formula & system & method & remark & adsorption energy before reaction (negative if bound) [eV] & reaction energy (from the separated reactants to the separated products) [eV] & reaction energy (from the separated reactants to the adsorbed products, before desorption) [eV] & desorption energy of the gaseous product [eV] \\
\hline
SiO$_2$(101) surface in the α-cristobalite phase with a silanol number of 4.9 OH/nm² (single silanols) & etch step (*O)3Si(CF3) + HCl(g) → (*O)3SiCl + CHF3(g) (HCl replacing CF3), cell area 1.63 nm² & RPBE//r²SCAN+rVV10 & not checked against measurements & -0.01 & -1.37 & -1.40 & 0.03 \\
chlorine-terminated Si(111) surface & reaction SiH4(g) + Cl* → H* + SiH3Cl(g) (exchange with a surface group; the two bonds swap partners) at a surface Si atom, 1.15 nm² supercell & RPBE//r²SCAN+rVV10 & not checked against measurements & 0.06 & -0.29 & -0.20 & -0.09 \\